First-principles data

We ran r²SCAN on a Ga atom (bonded to 5 O; 3.87 Å from the defect) at an O vacancy with one H 3.5 Å away (charge -1; as H on metal; the missing O was bonded to 2 Ga and 1 Zn; the metals nearest to the vacant site are Ga at 1.3 Å, Ga at 1.8 Å, Zn at 2.1 Å, Ga at 3.2 Å and Ga at 3.5 Å) in amorphous ternary oxide containing gallium and zinc in a mole ratio of 2 to 1 (remark: such values missed their lab check; a learned potential made the glass; metals trap two of the electrons) and found that its ⁷¹Ga quadrupolar coupling constant C_Q is 20.5 MHz and its EFG tensor asymmetry is 0.39. We ran r²SCAN on a Ga atom (bonded to 5 O and 1 H; to 6 O without the defect; 2.07 Å from the defect) at an O vacancy holding two H (charge 0; as two H on metals; the missing O was bonded to 3 Ga; nearest metals Ga at 2.0 Å, Ga at 2.1 Å, Ga at 2.5 Å, Ga at 3.4 Å and In at 3.5 Å) in amorphous ternary oxide containing indium and gallium in a mole ratio of 1 to 5 (remark: such values missed their lab check; a learned potential made the glass; the sign means little, as η is near 1) and found that its ⁷¹Ga quadrupolar coupling constant C_Q is 10.6 MHz and its EFG tensor asymmetry is 0.92. When a Ga atom (bonded to 4 O; 1.76 Å from the defect) at an O vacancy (charge +2; the missing O was bonded to 3 Ga; nearest metals Ga at 1.7 Å, Ga at 2.0 Å, Ga at 2.8 Å, Ga at 3.3 Å and Ga at 3.3 Å) in non-crystalline Ga2O3 is calculated with HSE06 on r2SCAN geometries (remark: such values missed their lab check; a learned potential made the glass; includes a lasting rearrangement of the glass; the sign means little, as η is near 1), the ⁷¹Ga quadrupolar coupling constant C_Q is 15.6 MHz. When a Ga atom (bonded to 4 O at 1.83 to 1.84 Å) in amorphous ternary oxide containing gallium and zinc in a mole ratio of 5 to 1 (quenched structure 6, no defects) is calculated with HSE06 on r2SCAN geometries (remark: such values missed their lab check; a learned potential made the glass), the ⁷¹Ga quadrupolar coupling constant C_Q is 12.2 MHz. When a Ga atom (bonded to 4 O; 2.77 Å from the defect) at an O vacancy with one H 2.0 Å away (charge -1; as H on metal; the missing O was bonded to 1 In and 2 Ga; the metals nearest to the vacant site are Ga at 1.5 Å, In at 1.6 Å, Ga at 2.3 Å, Ga at 3.3 Å and Zn at 3.6 Å) in a-InGaZnO (In:Ga:Zn = 1:4:1) is calculated with r²SCAN (remark: such values missed their lab check; a learned potential made the glass; metals trap two of the electrons, and in HSE06 such forms are almost never as stable as charge +1), the ⁷¹Ga quadrupolar coupling constant C_Q is 16.1 MHz and the EFG tensor asymmetry is 0.66. When a Ga atom (bonded to 4 O at 1.82 to 1.92 Å) in a-InGaZnO (In:Ga:Zn = 3:2:1) (quenched structure 7, no defects) is calculated with r²SCAN (remark: such values missed their lab check; a learned potential made the glass), the ⁷¹Ga quadrupolar coupling constant C_Q is 20.2 MHz and the EFG tensor asymmetry is 0.26. We ran HSE06 on r2SCAN geometries on a Ga atom (bonded to 4 O; 3.80 Å from the defect) at interstitial H (charge +1; as a hydroxyl; nearest metals Ga at 2.5 Å, Ga at 2.7 Å, Ga at 2.7 Å, In at 2.7 Å and Ga at 3.3 Å) in amorphous ternary oxide containing indium and gallium in a mole ratio of 1 to 2 (remark: such values missed their lab check; a learned potential made the glass) and found that its ⁷¹Ga quadrupolar coupling constant C_Q is 10.7 MHz. We ran HSE06 on r2SCAN geometries on a Ga atom (bonded to 5 O; 3.76 Å from the defect) at an O vacancy (charge 0; the missing O was bonded to 1 In and 2 Ga; nearest metals Ga at 1.4 Å, Ga at 1.5 Å, In at 3.3 Å, In at 3.4 Å and Ga at 3.5 Å) in a-InGaZnO (In:Ga:Zn = 1:2:1) (remark: such values missed their lab check; a learned potential made the glass; includes a lasting rearrangement of the glass; the sign means little, as η is near 1) and found that its ⁷¹Ga quadrupolar coupling constant C_Q is -23.8 MHz.